monoclinic In2Se3S2 (space group Cm, #8) by r²SCAN+D3(BJ) (remark: doubtful: the cell and its end members may not have kept one structure) -> energy of mixing from In2Se5 and In2S5 in the C2/m structure 28.38 meV/atom